DFT results

With DFT-r2SCAN, we obtain for Ta impurity at the Sigma 3 (111) symmetric tilt boundary about [1-10] in bcc Mo (substituting for Mo 2.9 Å from the boundary plane, one solute atom per 0.69 nm²) (remark: this method missed its lab check) a segregation energy from a substitutional site in bulk Mo (negative if bound) of 0.08 eV.
With DFT-PBEsol, we obtain for Hf segregated to the coincidence interface between Mo(110) and Ru(0001) (one solute atom per 1.05 nm², matched at 15:16 surface cells, rotated by 24.7°, Ru strained by 3% and 0.9%) (remark: not checked against measurements; an idealized interface, with no sites tried inside the Ru) a segregation energy from a substitutional site in bulk Mo (negative if bound) (most stable site) of -0.30 eV.
With DFT-r2SCAN, we obtain for Au at the Mo(001)/TiN(001) coincidence interface (substituting on the most open Mo site, one solute atom per 0.79 nm², matched at 8:9 surface cells, rotated by 45°, TiN strained by -0.7% and -0.7%) (remark: not checked against measurements; an idealized interface, with no sites tried inside the TiN) a segregation energy from a substitutional site in bulk Mo (negative if bound) of -0.42 eV.